Computed values

1. AgZnBa2N (space group P4/mmm): r2SCAN formation energy -0.28 eV/atom
2. HgZn2Te3 (space group I212121): PET-OMat-S (machine-learned potential) highest zone-centre vibration of the computed cell 177.8 cm⁻¹, energy of mixing from ZnTe and HgTe in the P6422 structure 11.63 meV/atom
3. PtSnTi2S8 (space group P3m1): HSE06 calculated band gap 0.92 eV
4. ordered Ag2In0.5Ga0.5O4 (space group I-4): r2SCAN (remark: doubtful: the cell and its end members may not have kept one structure) energy of mixing from Ag2InO4 and Ag2GaO4 in the I41/a structure 14.99 meV/atom